Simulation summary

Task: estimate the derived from DFT (r2SCAN) result for Bi2O10Te3 (#15).
Answer: energy gap E_g of the r²SCAN calculation used as input to G₀W₀ 3.27 eV

Task: estimate the derived from DFT (r2SCAN) result for GaPS2Se2 (#14) (start: r²SCAN).
Answer: energy gap E_g of the r²SCAN calculation used as input to G₀W₀ 2.24 eV

Q: What does derived from DFT (r2SCAN) give for Ca2P2Se6 (#14)?
A: The energy gap E_g of the r²SCAN calculation used as input to G₀W₀ is 2.61 eV.

Task: estimate the derived from DFT (r2SCAN) result for CdCs2SnTe4 (#121).
Answer: energy gap E_g of the r²SCAN calculation used as input to G₀W₀ 1.18 eV

Q: What does derived from DFT (r2SCAN) give for AlCdCuTe3 (#8)?
A: The energy gap E_g of the r²SCAN calculation used as input to G₀W₀ is 1.01 eV.

Q: What does derived from DFT (r2SCAN) give for Tb3CuSnS7 (P63) (remark: 4f levels left out)?
A: The energy gap E_g of the r²SCAN calculation used as input to G₀W₀ is 1.86 eV.

Q: What does derived from DFT (r2SCAN) give for In2O6Zn3 (#1)?
A: The energy gap E_g of the r²SCAN calculation used as input to G₀W₀ is 1.26 eV.

Q: What does DFT (r2SCAN) give for CuMnO2 (#12)?
A: The energy gap E_g of the r²SCAN calculation used as input to G₀W₀ is 0.84 eV.

Q: What does derived from DFT (r2SCAN) give for AcGaO3 (Pm-3m)?
A: The energy gap E_g of the r²SCAN calculation used as input to G₀W₀ is 3.92 eV.

Task: estimate the derived from DFT (r2SCAN) result for Sc2In4O9 (P-3c1).
Answer: energy gap E_g of the r²SCAN calculation used as input to G₀W₀ 3.06 eV

Task: estimate the derived from DFT (r2SCAN) result for Ag4Bi2O5 (#52).
Answer: energy gap E_g of the r²SCAN calculation used as input to G₀W₀ 2.03 eV

Q: What does DFT (r2SCAN) give for InO3V (#62) (start: r²SCAN)?
A: The energy gap E_g of the r²SCAN calculation used as input to G₀W₀ is 0.43 eV.

Task: estimate the derived from DFT (r2SCAN) result for zinc-blende GaSb.
Answer: energy gap E_g of the r²SCAN calculation used as input to G₀W₀ 0.52 eV

Task: estimate the derived from DFT (r2SCAN) result for chalcopyrite BeP2Si.
Answer: energy gap E_g of the r²SCAN calculation used as input to G₀W₀ 1.46 eV

Q: What does DFT (r2SCAN) give for CaO2V (#166) (start: r²SCAN)?
A: The energy gap E_g of the r²SCAN calculation used as input to G₀W₀ is 2.01 eV.

Q: What does derived from DFT (r2SCAN) give for MgSe3Zn2 (#9)?
A: The energy gap E_g of the r²SCAN calculation used as input to G₀W₀ is 2.36 eV.